Calculations on an In atom (with a share of the trapped electrons; neighbours O at 2.12, 2.14, 2.39 and 2.43 Å; nearest metal Ga at 2.64 Å; 1.92 Å from the defect) at an O vacancy (charge 0; the missing O was bonded to 1 In, 1 Ga and 2 Zn; nearest metals Ga at 1.5 Å, In at 1.9 Å, Zn at 2.4 Å, Zn at 2.5 Å and Zn at 3.6 Å) in amorphous InGaZnO4 of low density (5.24 g/cm³) with r²SCAN ΔSCF (remark: not checked against measurements; a learned potential made the glass) yield an In 3d core-level shift (CLS) from the mean In binding energy in the pristine film of 0.02 eV.